We ran HSE06 on r2SCAN geometries on an H atom (of a hydroxyl; nearest O at 0.990 and 1.85 Å; its O has In at 2.18 Å (which has 5 O), In at 2.20 Å (5 O), Zn at 2.45 Å (4 O)) at an O vacancy holding two H (charge +2; as one H on metal and a hydroxyl; the missing O was bonded to 2 In and 2 Ga; nearest metals Ga at 1.8 Å, In at 2.0 Å, Ga at 2.4 Å, In at 2.6 Å and In at 3.7 Å) in amorphous InGaZnO₄ generated with a cooling rate of 270 K/ps (remark: such values missed their lab check, which had only other elements; a learned potential made the glass) and found that its electric quadrupole coupling constant C_Q of the ²H nucleus is 0.223 MHz and its η_Q is 0.02.